Computed values

W_{Sc} (next to 3 As, 2 S and 1 Sb) in Sc6SbAs3S2 (space group P-1) (substituted fraction x = 1/18) was studied in r2SCAN+SOC, where its N(E) within ~0.4 eV of E_F equals 0.327 states/eV per atom.
PdTi6Sb (space group Pm-3) was studied in HSE, where its N(E) within ~0.4 eV of E_F equals 0.690 states/eV per atom, its arithmetic mean of the Voigt and Reuss shear moduli equals 69.73 GPa, its E_Hill equals 179.2 GPa, its C11 equals 244.2 GPa, its C12 equals 86.13 GPa and its C44 equals 64.14 GPa.
Cl_{Os}^0 in a sheet of OsO2Cl2 (supercell size: 20 atoms) was studied in r²SCAN (remark: doubtful), where its N(E) within ~0.4 eV of E_F equals 0.477 states/eV per atom.
Al substituting for Ga in Ti3GaC (space group R-3m) (1 in 7) was studied in GGA-PBEsol, where its N(E) within ~0.4 eV of E_F equals 0.657 states/eV per atom.